Computed values

Q: What does r²SCAN give for Fe on In's site at the In core of the 90° Shockley partial in InP in F-43m (Burgers vector 1/6⟨112⟩, line along ⟨110⟩, glide plane (111), core structure: glide set, with the double-period reconstruction, one defect per 16.7 Å of line) (remark: not checked against measurements)?
A: The (0/-1) transition level above the bulk valence band maximum for the defect in bulk material is 0.71 eV.